Computed values

formula	system	functional	remark	result
Si dangling bond with three O back bonds near the interface of SiO2 on 4H-SiC{0001} polar faces	4.6 Å into the amorphous SiO2 from interface 1, the Si face, (0001), of 4H-SiC against SiO2, total charge 0, reaction: Si-H → bare Si + H on a nearby anion	RPBE	one path at one site in one model; the same calculation in HSE06 missed its lab check	Ea (forward) 3.34 eV; Ea,rev 1.36 eV; EFS − EIS 1.98 eV
near-interface Si dangling bond with three O back-bonds at SiO2/Si(110)	4.3 Å into the amorphous SiO2 from interface 2, total charge 0, reaction: Si• + HF → Si-F + H	HISS	one path at one site in one model; the released atom ends up bonded, not free; may include a change elsewhere in the stack; the reactants have a lower arrangement; not checked against measurements	Ea (forward) 0.54 eV